Simulation summary

ωB97M-V//ωB97X-D3(BJ) predicts that gaseous Sb(NMe2) (name: (dimethylamido)antimony) (remark: the singlet is spin-contaminated, so the true gap may differ much; a ground state's spin is unsure) has a singlet–triplet electronic energy gap (E_S − E_T) of 0.07 eV.